## Y2Rh4AlGe3 [P-4m2]
DFT-r2SCAN results
Ge 4s electron count per atom (filled states): 1.3
normalized first moment of the occupied Ge 4s projected density of states about E_F: -9.50 eV
Ge 4p electron count per atom (filled states): 2.8
normalized first moment of the occupied Ge 4p projected density of states about E_F: -3.72 eV

## Ca2LaNi6Zn9 [P6/mmm]
DFT-r2SCAN results
La 5d electron count per atom (filled states): 2.9
normalized first moment of the occupied La 5d projected density of states about E_F: -3.12 eV
La 4f electron count per atom (filled states): 0.3
normalized first moment of the occupied La 4f projected density of states about E_F: -2.04 eV
Ni 3d electron count per atom (filled states): 9.0
normalized first moment of the occupied Ni 3d projected density of states about E_F: -1.92 eV

## Ba2BiAlS5 [Pnma]
r²SCAN+rVV10 results
S 3p electron count per atom (filled states): 5.0
occupied S 3p band center relative to the valence band maximum: -1.47 eV

## Cs2OsCl6 [I4/mmm]
r²SCAN+rVV10 results
Cs 5p electron count per atom (filled states): 6.0
occupied Cs 5p band center relative to the valence band maximum: -7.44 eV
Os 5d electron count per atom (filled states): 6.0
occupied Os 5d band center relative to the valence band maximum: -3.56 eV
Cl 3p electron count per atom (filled states): 5.5
occupied Cl 3p band center relative to the valence band maximum: -3.25 eV

## TiMnC [P-62m]
DFT-r2SCAN results
Ti 3d electron count per atom (filled states): 2.9
normalized first moment of the occupied Ti 3d projected density of states about E_F: -2.65 eV
Mn 3d electron count per atom (filled states): 5.9
normalized first moment of the occupied Mn 3d projected density of states about E_F: -1.85 eV
C 2p electron count per atom (filled states): 3.4
normalized first moment of the occupied C 2p projected density of states about E_F: -4.28 eV

## LiPrPtSn [F-43m]
DFT-r2SCAN results
Sn 5p electron count per atom (filled states): 3.1
occupied Sn 5p band center relative to the valence band maximum: -2.31 eV

## Sr6SbAs2I3 [C2/m]
r²SCAN+rVV10 results
As 4p electron count per atom (filled states): 5.0
occupied As 4p band center relative to the valence band maximum: -0.72 eV
I 5p electron count per atom (filled states): 5.7
occupied I 5p band center relative to the valence band maximum: -3.85 eV

## La2LuSi2 [P4/mbm]
DFT-r2SCAN results
La 5d electron count per atom (filled states): 2.3
normalized first moment of the occupied La 5d projected density of states about E_F: -1.90 eV
La 4f electron count per atom (filled states): 0.1
normalized first moment of the occupied La 4f projected density of states about E_F: -1.48 eV
Lu 5d electron count per atom (filled states): 1.7
normalized first moment of the occupied Lu 5d projected density of states about E_F: -1.91 eV

## TlCoUS3 [Cmcm]
DFT-r2SCAN results
U 5f electron count per atom (filled states): 3.0
normalized first moment of the occupied U 5f projected density of states about E_F: -1.03 eV
S 3p electron count per atom (filled states): 4.5
normalized first moment of the occupied S 3p projected density of states about E_F: -3.85 eV

## Sc2Cr4Ni3C3 [C2/c]
DFT-r2SCAN results
Sc 3d electron count per atom (filled states): 1.9
normalized first moment of the occupied Sc 3d projected density of states about E_F: -2.70 eV
Cr 3d electron count per atom (filled states): 5.1
normalized first moment of the occupied Cr 3d projected density of states about E_F: -2.57 eV
Ni 3d electron count per atom (filled states): 8.8
normalized first moment of the occupied Ni 3d projected density of states about E_F: -2.10 eV

## Ca2AgSbO6 [P21/m]
DFT-r2SCAN results
Ag 4d electron count per atom (filled states): 9.1
occupied Ag 4d band center relative to the valence band maximum: -3.88 eV
Sb 5s electron count per atom (filled states): 0.7
occupied Sb 5s band center relative to the valence band maximum: -7.47 eV
Sb 5p electron count per atom (filled states): 1.1
occupied Sb 5p band center relative to the valence band maximum: -4.08 eV

## Sc2MoPt9 [P4/mmm]
DFT-r2SCAN results
Sc 3d electron count per atom (filled states): 1.8
normalized first moment of the occupied Sc 3d projected density of states about E_F: -3.40 eV
Mo 4d electron count per atom (filled states): 5.1
normalized first moment of the occupied Mo 4d projected density of states about E_F: -3.62 eV
Pt 5d electron count per atom (filled states): 8.9
normalized first moment of the occupied Pt 5d projected density of states about E_F: -3.73 eV

## Mg4AuSn2 [Cmmm]
DFT-r2SCAN results
Au 5d electron count per atom (filled states): 9.8
normalized first moment of the occupied Au 5d projected density of states about E_F: -5.01 eV
Sn 5s electron count per atom (filled states): 1.8
normalized first moment of the occupied Sn 5s projected density of states about E_F: -7.20 eV
Sn 5p electron count per atom (filled states): 3.7
normalized first moment of the occupied Sn 5p projected density of states about E_F: -2.53 eV

## BaPd6In12 [R-3m]
DFT-r2SCAN results
Ba 5p electron count per atom (filled states): 6.0
normalized first moment of the occupied Ba 5p projected density of states about E_F: -14.58 eV
Pd 4d electron count per atom (filled states): 9.3
normalized first moment of the occupied Pd 4d projected density of states about E_F: -3.50 eV
In 5s electron count per atom (filled states): 1.1
normalized first moment of the occupied In 5s projected density of states about E_F: -5.77 eV

## LaCo4Ge4 [I4/m]
DFT-r2SCAN results
La 5d electron count per atom (filled states): 2.2
normalized first moment of the occupied La 5d projected density of states about E_F: -2.90 eV
La 4f electron count per atom (filled states): 0.2
normalized first moment of the occupied La 4f projected density of states about E_F: -1.64 eV
Co 3d electron count per atom (filled states): 7.9
normalized first moment of the occupied Co 3d projected density of states about E_F: -2.16 eV

## Th2TiN4 [Cmce]
DFT-r2SCAN results
Th 6d electron count per atom (filled states): 1.6
occupied Th 6d band center relative to the valence band maximum: -3.16 eV
Th 5f electron count per atom (filled states): 0.6
occupied Th 5f band center relative to the valence band maximum: -2.06 eV
Ti 3d electron count per atom (filled states): 2.1
occupied Ti 3d band center relative to the valence band maximum: -3.41 eV

## Pt2RhSb [Cmmm]
DFT-r2SCAN results
Pt 5d electron count per atom (filled states): 9.0
normalized first moment of the occupied Pt 5d projected density of states about E_F: -3.64 eV
Rh 4d electron count per atom (filled states): 8.4
normalized first moment of the occupied Rh 4d projected density of states about E_F: -2.43 eV
Sb 5s electron count per atom (filled states): 1.6
normalized first moment of the occupied Sb 5s projected density of states about E_F: -10.32 eV

## RbPuSe4 [P4/nbm]
r²SCAN+rVV10 results
Rb 4p electron count per atom (filled states): 6.0
occupied Rb 4p band center relative to the valence band maximum: -11.23 eV
Pu 6d electron count per atom (filled states): 2.2
Pu 5f electron count per atom (filled states): 5.3
occupied Pu 5f band center relative to the valence band maximum: -0.77 eV
Se 4p electron count per atom (filled states): 4.4

## SrFe2Si2 [Fddd]
DFT-r2SCAN results
Fe 3d electron count per atom (filled states): 7.0
normalized first moment of the occupied Fe 3d projected density of states about E_F: -2.19 eV
Si 3p electron count per atom (filled states): 3.3
normalized first moment of the occupied Si 3p projected density of states about E_F: -2.89 eV

## Ba2PdCu2 [C2/m]
DFT-r2SCAN results
Ba 5p electron count per atom (filled states): 6.0
normalized first moment of the occupied Ba 5p projected density of states about E_F: -13.99 eV
Pd 4d electron count per atom (filled states): 9.7
normalized first moment of the occupied Pd 4d projected density of states about E_F: -2.80 eV
Cu 3d electron count per atom (filled states): 9.9
normalized first moment of the occupied Cu 3d projected density of states about E_F: -2.74 eV

## SrPd4SbAs2 [P4/mmm]
DFT-r2SCAN results
As 4s electron count per atom (filled states): 1.7
normalized first moment of the occupied As 4s projected density of states about E_F: -11.64 eV
As 4p electron count per atom (filled states): 3.8
normalized first moment of the occupied As 4p projected density of states about E_F: -3.85 eV

## ordered CuIn0.5Al0.5S2 [I-4]
DFT-r2SCAN results
S 3p electron count per atom (filled states): 4.8
occupied S 3p band center relative to the valence band maximum: -4.10 eV

## Sc5CO5 [C2/m]
DFT-r2SCAN results
Sc 3d electron count per atom (filled states): 1.5
normalized first moment of the occupied Sc 3d projected density of states about E_F: -4.77 eV
C 2p electron count per atom (filled states): 3.5
normalized first moment of the occupied C 2p projected density of states about E_F: -2.99 eV
O 2p electron count per atom (filled states): 5.0
normalized first moment of the occupied O 2p projected density of states about E_F: -5.79 eV

## C9H7Mo2N7O6 [P-1]
r²SCAN+rVV10 results
N 2p electron count per atom (filled states): 3.2
occupied N 2p band center relative to the valence band maximum: -4.71 eV
H 1s electron count per atom (filled states): 0.6
occupied H 1s band center relative to the valence band maximum: -6.48 eV

## La8GeSb5 [I-4]
r²SCAN+rVV10 results
Ge 4p electron count per atom (filled states): 3.0
normalized first moment of the occupied Ge 4p projected density of states about E_F: -1.59 eV
Sb 5s electron count per atom (filled states): 1.5
normalized first moment of the occupied Sb 5s projected density of states about E_F: -9.28 eV
Sb 5p electron count per atom (filled states): 3.6
normalized first moment of the occupied Sb 5p projected density of states about E_F: -2.56 eV

## RhIrPd2 [R3m]
DFT-r2SCAN results
Rh 4d electron count per atom (filled states): 8.1
normalized first moment of the occupied Rh 4d projected density of states about E_F: -3.09 eV
Ir 5d electron count per atom (filled states): 7.8
normalized first moment of the occupied Ir 5d projected density of states about E_F: -3.74 eV
Pd 4d electron count per atom (filled states): 9.2
normalized first moment of the occupied Pd 4d projected density of states about E_F: -2.81 eV

## Ag3Zn8Ga2 [R-3m]
DFT-r2SCAN results
Ga 4p electron count per atom (filled states): 2.8
normalized first moment of the occupied Ga 4p projected density of states about E_F: -3.86 eV

## NbCoB4 [P6/mmm]
DFT-r2SCAN results
Nb 4d electron count per atom (filled states): 4.1
normalized first moment of the occupied Nb 4d projected density of states about E_F: -4.75 eV
Co 3d electron count per atom (filled states): 7.9
normalized first moment of the occupied Co 3d projected density of states about E_F: -2.49 eV
B 2p electron count per atom (filled states): 2.5
normalized first moment of the occupied B 2p projected density of states about E_F: -6.40 eV

## RbNaMoO4 [P21/m]
DFT-r2SCAN results
Rb 4p electron count per atom (filled states): 6.0
occupied Rb 4p band center relative to the valence band maximum: -8.20 eV
Mo 4d electron count per atom (filled states): 3.5
occupied Mo 4d band center relative to the valence band maximum: -3.02 eV
O 2p electron count per atom (filled states): 4.9
occupied O 2p band center relative to the valence band maximum: -1.28 eV

## KGaGeTe3 [Cmcm]
r²SCAN+rVV10 results
K 3p electron count per atom (filled states): 6.0
normalized first moment of the occupied K 3p projected density of states about E_F: -14.68 eV
Ga 4s electron count per atom (filled states): 1.2
normalized first moment of the occupied Ga 4s projected density of states about E_F: -7.32 eV
Ga 4p electron count per atom (filled states): 1.9
Ge 4s electron count per atom (filled states): 1.9

## KBa3NbO6 [R-3c]
DFT-r2SCAN results
O 2p electron count per atom (filled states): 5.2
occupied O 2p band center relative to the valence band maximum: -1.24 eV

## Ag2MgSnTe4 [I-4]
r²SCAN+rVV10 results
Ag 4d electron count per atom (filled states): 9.9
occupied Ag 4d band center relative to the valence band maximum: -3.77 eV
Sn 5s electron count per atom (filled states): 1.4
occupied Sn 5s band center relative to the valence band maximum: -8.13 eV
Sn 5p electron count per atom (filled states): 2.2
Te 5s electron count per atom (filled states): 1.8